Simulation summary

Within r2SCAN meta-GGA, the Vac(Al) defect in Al2Y in Fd-3m, No. 227 is found to have a ΔV_rel, 192-site supercell of -2.2 Å3 and a d_min(vacancy–Al) of 2.75 Å. Within HSE06 hybrid DFT, the N(O) defect in cubic Sc2O3 (ground-state structure at each charge state q) (remark: not checked against measurements) is found to have a relaxation volume in charge state -1 with the Fermi level at the valence band maximum of 3.2 Å3, a defect relaxation volume in charge state -1 at EF = E_CBM of 1.9 Å3, a lower bound over defect orientations of the formation energy change per unit tensile biaxial strain in the (001) plane, charge -1, Fermi level at VBM of -46 meV/%, a largest (most positive) strain derivative of the formation energy among defect orientations, (001) biaxial tension, charge state -1, Fermi level at the valence band maximum of -37 meV/%, a strain derivative of the defect formation energy for uniaxial stress along [110] (tensile strain positive), charge state -1, EF at the VBM, minimum over defect orientations of -24 meV/% and a maximum strain derivative of the defect formation energy over orientations, uniaxial tension along [110], charge state -1, Fermi level at the VBM of -8 meV/%. The Co(Al) defect in B2 NiAl in Pm-3m, No. 221 was studied in RPBE (remark: not checked against measurements), where its relaxation volume ΔV_rel equals -2.3 Å3, its local magnetic moment on the solute atom equals 1.4 Bohr magnetons, its change in total magnetic moment due to the defect equals 1.7 Bohr magnetons, its dE_f/dε for biaxial strain in the (001) plane, tension positive equals 15 meV/% and its strain coefficient of the formation energy for uniaxial stress along [100], tension positive equals 5 meV/%. Within r2SCAN meta-GGA, W on Mo's site in Mo3Al in Pm-3n is found to have a ΔV_rel, 216-site supercell of 0.3 Å3, a shortest defect–Mo distance of 2.49 Å and a net atomic charge of the W defect atom from Bader analysis of -0.88 e. Within HSE06 hybrid DFT, F on C's site in 4H-SiC in P63mc (in its lowest form at each charge) (remark: not checked against measurements) is found to have a relaxation volume in charge state +1 with the Fermi level at the valence band maximum of 4.4 Å3, a defect relaxation volume in charge state +1 at EF = E_CBM of 4.8 Å3, a gradient of formation energy against tensile biaxial strain, (001) plane, charge +1, p-type limit (EF at VBM) of -97 meV/%, a strain derivative of the defect formation energy for uniaxial stress along [100] (tensile strain positive), charge state +1, EF at the VBM, minimum over defect orientations of -99 meV/% and a maximum strain derivative of the defect formation energy over orientations, uniaxial tension along [100], charge state +1, Fermi level at the VBM of 81 meV/%. A nearest-neighbor Be(Ga)–Vac(Ga) pair in β-Ga2O3 (ground-state configuration along the migration path) was studied in DFT (PBEsol) (remark: the pair may not be bound; a rival form or path lies close; not checked against measurements), where its relaxation volume in charge state -4 with the Fermi level at the valence band maximum equals -1.7 Å3 and its defect relaxation volume in charge state -4 at EF = E_CBM equals -30.9 Å3. Within HSE06 hybrid DFT, W on In's site next to a vacancy of Zn in InGaZnO4 in P2/m (with its cations ordered, in its lowest form at each charge) (remark: not checked against measurements) is found to have a defect relaxation volume for q = 0 of -3.2 Å3. A nearest-neighbor F(O)–F(i) pair in monoclinic ZrO2 (ground-state structure at each charge state q) was studied in HSE06 hybrid DFT (remark: not checked against measurements), where its relaxation volume in charge state -1 with the Fermi level at the valence band maximum equals 1.9 Å3 and its defect relaxation volume in charge state -1 at EF = E_CBM equals 2.5 Å3. Within HSEsol, a nearest-neighbor N(O)–N(O) pair in zincite (ZnO) (ground-state structure at each charge state q) (remark: not checked against measurements) is found to have a relaxation volume in charge state +2 with the Fermi level at the valence band maximum of 12.5 Å3, a defect relaxation volume in charge state +2 at EF = E_CBM of 17.2 Å3, a gradient of formation energy against tensile biaxial strain, (001) plane, charge +2, p-type limit (EF at VBM) of -150 meV/%, a strain derivative of the defect formation energy for uniaxial stress along [100] (tensile strain positive), charge state +2, EF at the VBM, minimum over defect orientations of -44 meV/% and a maximum strain derivative of the defect formation energy over orientations, uniaxial tension along [100], charge state +2, Fermi level at the VBM of -40 meV/%. The Ga(Cu) defect in fcc Cu was studied in RPBE (remark: the same calculation in PBEsol missed its lab check), where its relaxation volume ΔV_rel equals 3.1 Å3, its dE_f/dε for biaxial strain in the (111) plane, tension positive equals -32 meV/% and its strain coefficient of the formation energy for uniaxial stress along [100], tension positive equals -5 meV/%. Within HSE06 hybrid DFT, the Zn(i) defect in c-Si (ground-state structure at each charge state q) is found to have a relaxation volume in charge state +1 with the Fermi level at the valence band maximum of 11.0 Å3, a defect relaxation volume in charge state +1 at EF = E_CBM of 8.1 Å3, a gradient of formation energy against tensile biaxial strain, (001) plane, charge +1, p-type limit (EF at VBM) of -84 meV/% and a dE^f/dε under [110] uniaxial tension, charge state +1, EF = EV of -39 meV/%. Within HSE06 hybrid DFT, N on C's site next to N on C's site in C in Fd-3m (in its lowest form at each charge) is found to have a defect relaxation volume for q = 0 of 1.3 Å3, a slope of the defect formation energy versus biaxial strain in the (001) plane (tensile positive) for charge state 0 of -68 meV/%, a strain derivative of the defect formation energy for uniaxial stress along [110] (tensile strain positive), charge state 0, minimum over defect orientations of -157 meV/% and a strain derivative of the defect formation energy for uniaxial stress along [110] (tensile strain positive), charge state 0, maximum over defect orientations of 90 meV/%. A nearest-neighbor Zn(Ti)–Vac(Ti) pair in C54 TiSi2 (ground-state configuration along the migration path) was studied in RPBE (remark: not checked against measurements), where its relaxation volume ΔV_rel equals -1.4 Å3. Within r2SCAN meta-GGA, the Cd(Ti) defect in hexagonal close-packed Ti (remark: the same calculation in PBEsol missed its lab check) is found to have a relaxation volume ΔV_rel of 2.5 Å3, a dE_f/dε for biaxial strain in the (001) plane, tension positive of 9 meV/% and a strain coefficient of the formation energy for uniaxial stress along [100], tension positive of 3 meV/%. Ge on Ta's site next to a vacancy of Ta in theta-TaN in P-6m2 (in the lowest form on its migration path) was studied in RPBE (remark: a rival form or path lies close; not checked against measurements), where its relaxation volume ΔV_rel equals -1.6 Å3. Within DD-r2SCAN, F on O's site next to interstitial H in HfO2 in Pca21 (in its lowest form at each charge) (remark: not checked against measurements) is found to have a relaxation volume in charge state -2 with the Fermi level at the valence band maximum of 7.1 Å3, a defect relaxation volume in charge state -2 at EF = E_CBM of 3.4 Å3, a gradient of formation energy against tensile biaxial strain, (001) plane, charge -2, p-type limit (EF at VBM) of -48 meV/% and a dE^f/dε under [100] uniaxial tension, charge state -2, EF = EV of 35 meV/%. Within r2SCAN meta-GGA, off-center B on Si's site in RuSi in Pm-3m is found to have a ΔV_rel, 216-site supercell of -2.0 Å3, a shortest defect–Ru distance of 2.14 Å, a distance of the B defect atom from the centre of its site of 0.83 Å and a net atomic charge of the B defect atom from Bader analysis of -0.14 e. The Be(Al) defect in alpha-Al2O3 (ground-state structure at each charge state q) was studied in HSE06 hybrid DFT (remark: not checked against measurements), where its defect relaxation volume for q = 0 equals 0.4 Å3. Within HSE06 hybrid DFT, a nearest-neighbor Mg(Ga)–F(i) pair in wurtzite GaN in P6_3mc, No. 186 (ground-state structure at each charge state q) (remark: not checked against measurements) is found to have a relaxation volume in charge state -1 with the Fermi level at the valence band maximum of 12.3 Å3, a defect relaxation volume in charge state -1 at EF = E_CBM of 6.2 Å3, a gradient of formation energy against tensile biaxial strain, (001) plane, charge -1, p-type limit (EF at VBM) of -178 meV/%, a strain derivative of the defect formation energy for uniaxial stress along [100] (tensile strain positive), charge state -1, EF at the VBM, minimum over defect orientations of -73 meV/% and a maximum strain derivative of the defect formation energy over orientations, uniaxial tension along [100], charge state -1, Fermi level at the VBM of -54 meV/%. N on O's site in ZrSiO4 in I41/amd (in its lowest form at each charge) was studied in HSE06 hybrid DFT (remark: not checked against measurements), where its relaxation volume in charge state -1 with the Fermi level at the valence band maximum equals 3.4 Å3, its defect relaxation volume in charge state -1 at EF = E_CBM equals -1.0 Å3, its gradient of formation energy against tensile biaxial strain, (001) plane, charge -1, p-type limit (EF at VBM) equals -46 meV/%, its strain derivative of the defect formation energy for uniaxial stress along [100] (tensile strain positive), charge state -1, EF at the VBM, minimum over defect orientations equals -23 meV/% and its maximum strain derivative of the defect formation energy over orientations, uniaxial tension along [100], charge state -1, Fermi level at the VBM equals -21 meV/%. The W(In) defect in bixbyite In2O3 in Ia-3, No. 206 (ground-state structure at each charge state q) was studied in DD-r2SCAN (remark: not checked against measurements), where its relaxation volume in charge state +3 with the Fermi level at the valence band maximum equals 0.8 Å3, its defect relaxation volume in charge state +3 at EF = E_CBM equals 17.9 Å3, its lower bound over defect orientations of the formation energy change per unit tensile biaxial strain in the (001) plane, charge +3, Fermi level at VBM equals -22 meV/%, its largest (most positive) strain derivative of the formation energy among defect orientations, (001) biaxial tension, charge state +3, Fermi level at the valence band maximum equals -3 meV/%, its strain derivative of the defect formation energy for uniaxial stress along [110] (tensile strain positive), charge state +3, EF at the VBM, minimum over defect orientations equals -8 meV/% and its maximum strain derivative of the defect formation energy over orientations, uniaxial tension along [110], charge state +3, Fermi level at the VBM equals -1 meV/%. Within DFT (PBEsol), the Be(i) defect in beta-Si3N4 (ground-state configuration along the migration path) (remark: a rival form or path lies close; not checked against measurements) is found to have a relaxation volume in charge state +2 with the Fermi level at the valence band maximum of 4.7 Å3 and a defect relaxation volume in charge state +2 at EF = E_CBM of 9.0 Å3. The F(i) defect in alpha-quartz SiO2 (ground-state structure at each charge state q) was studied in HSE06 hybrid DFT (remark: not checked against measurements), where its defect relaxation volume for q = 0 equals 27.0 Å3. Within r2SCAN meta-GGA, the Zr(i) defect in anatase TiO2 (ground-state configuration along the migration path) (remark: not checked against measurements) is found to have a relaxation volume in charge state +4 with the Fermi level at the valence band maximum of 26.4 Å3 and a defect relaxation volume in charge state +4 at EF = E_CBM of 24.2 Å3.